Fm-3m ScS(100) on Pmmn CuTe(001) by r2SCAN+rVV10 -> work of separation 0.688 J/m^2, shortest distance across the interface 2.97 Å, ΔΦ (film relative to the substrate) -1.95 eV
Mg(0001)/Mn2Au(110) stack by r2SCAN+rVV10 -> work of separation 2.03 J/m^2, shortest distance across the interface 2.62 Å, ΔΦ (film relative to the substrate) -0.829 eV
P63mc AlN(0001)A on P-3m1 CaMg2N2(0001) by r2SCAN+rVV10 with HSE06 band edges -> hole barrier from the film into the substrate -1.60 eV, electron barrier from the substrate into the film 0.739 eV
Zn3Mn2O5 (zinc manganese oxide) [Cmc21, orthorhombic] by r2SCAN -> shear modulus G 32 GPa, elastic modulus 89 GPa
Ag(100)/La2O2S(0001) stack by r2SCAN+rVV10 -> shortest distance across the interface 2.38 Å, interfacial dipole shift 1.02 eV
Mg4Zn4TeS7 [P-4m2] by r2SCAN -> formation energy per atom -1.24 eV atom⁻¹
P42/mnm GeO2(100) on R3c LiTaO3(11-20) by r2SCAN+rVV10 with HSE06 band edges -> hole barrier from the film into the substrate 0.792 eV, electron barrier from the substrate into the film -0.702 eV
intermetallic TiW [Pm-3m, cubic] by r2SCAN -> mass density 12.14 g/cm3, formation energy with respect to competing phases 189 meV per atom, energy of cohesion 6.19 eV atom⁻¹, Fermi-level density of states 1.71 per eV per atom
TaTe2(20-1)/SnS2(0001) stack by r2SCAN+rVV10 (remark: this method failed a lab check: work of separation) -> work of separation 0.296 J/m^2
NbN [P-6m2], partner: Zn(0001), face: (0 0 1) by PBEsol -> work of adhesion to Zn(0001) (PBEsol) 2.23 J/m^2, wetting ratio with the zinc (0001) surface calculated using the PBEsol functional 2.31, PBEsol-calculated excess energy per unit area of the interface with Zn(0001) 1.67 J/m^2
rhombohedral Al2O3(01-12)/ZnO2H2(101), fit 2 by r2SCAN+rVV10 with HSE06 band edges -> hole barrier from the film into the substrate 0.418 eV, electron barrier from the substrate into the film 3.69 eV
Ta12Ni11B10 (tantalum nickel boride) [P-6m2, hexagonal] by r2SCAN -> computed energy band gap 0.00 eV
Ru(10-10)/NaBr(100) stack by r2SCAN+rVV10 (remark: this method failed a lab check: work of separation) -> work of separation 0.960 J/m^2
ScSi/BAs(110) interface by r2SCAN -> specific interfacial energy 0.310 J/m^2
In(001)/Sb2S3(100) stack by r2SCAN+rVV10 -> shortest distance across the interface 2.74 Å, interfacial dipole shift -0.0727 eV
I4/mcm CoSn2(100) on R-3 Ba2BiSbO6(0001), fit 3 by r2SCAN+rVV10 -> shortest distance across the interface 2.11 Å, interfacial dipole shift 2.23 eV
Er(10-11)/CdCl2(0001) stack by r2SCAN+rVV10 (remark: this method failed a lab check: work of separation) -> work of separation 1.66 J/m^2
MgTe(10-10)/BaMg2Bi2(10-11) by r2SCAN+rVV10 with HSE06 band edges -> hole barrier from the film into the substrate -1.78 eV, electron barrier from the substrate into the film 0.764 eV
LiBr(100)/AgScSe2(10-10) stack, fit 3 by r2SCAN+rVV10 -> work of separation 0.445 J/m^2, shortest distance across the interface 2.51 Å, interfacial dipole shift -1.04 eV
KNaTiMn2As2O2 [I4mm, tetragonal] by r2SCAN -> formation energy per atom -1.51 eV atom⁻¹
hexagonal Co(0001)/CdCl2(0001) by r2SCAN+rVV10 with HSE06 band edges (remark: this method failed a lab check: a barrier's change between two metals on one substrate) -> φBn 0.244 eV, φBp 4.62 eV
Ag(100)/Ge(100) by r2SCAN+rVV10 with HSE06 band edges (remark: this method failed a lab check: a barrier's change between two metals on one substrate) -> φBn 0.635 eV, φBp 0.0356 eV; vs lab value: Ag on Ge: Schottky barrier for electrons 0.54 eV (300 K)
Fm-3m LaS(100) on Fm-3m TaC(100), fit 2 by r2SCAN+rVV10 -> work of separation 1.34 J/m^2, shortest distance across the interface 2.66 Å, ΔΦ (film relative to the substrate) -1.43 eV
NaCl(100)/InBr(010) stack by r2SCAN+rVV10 -> work of separation 0.196 J/m^2, shortest distance across the interface 3.41 Å, interfacial dipole shift -0.169 eV
junction between InxGa1−xAs (x = 0.9375) and In0.375Al0.375Ga0.25As0.5Sb0.5, pseudomorphic on In0.625Al0.375As(001) by HSE06 + SOC -> electron barrier from the first layer into the second layer 0.851 eV, hole barrier from the first layer into the second layer -0.225 eV, computed band gap of the first layer 0.341 eV, computed band gap of the second layer 0.967 eV
P63/mmc Ti(0001) on P63/mmc WSe2(0001) by r2SCAN+rVV10 (remark: this method failed a lab check: work of separation) -> work of separation 1.47 J/m^2
NaF(100)/Ba3SiO5(001) by r2SCAN+rVV10 with HSE06 band edges -> hole barrier from the film into the substrate -5.26 eV, electron barrier from the substrate into the film -1.36 eV
Bi2GeO5(100)/SrMnO3(100) by r2SCAN+rVV10 with HSE06 band edges -> hole barrier from the film into the substrate -0.419 eV, electron barrier from the substrate into the film 1.16 eV
V2AlC(0001)/AlGaAs2(100) [zincblende (110)] by r2SCAN+rVV10 with HSE06 band edges (remark: this method failed a lab check: a barrier's change between two metals on one substrate) -> φBn 0.640 eV, φBp 1.11 eV
BaO(100)/tetragonal BaTiO3(110), fit 2 by r2SCAN+rVV10 with HSE06 band edges -> hole barrier from the film into the substrate 1.66 eV, electron barrier from the substrate into the film 1.61 eV
Li2Te(110)/CdTe(110) by r2SCAN+rVV10 with HSE06 band edges -> hole barrier from the film into the substrate -0.408 eV, electron barrier from the substrate into the film 1.22 eV
Hf2S(10-12)/SrTe(100) stack by r2SCAN+rVV10 (remark: this method failed a lab check: work of separation) -> work of separation 1.14 J/m^2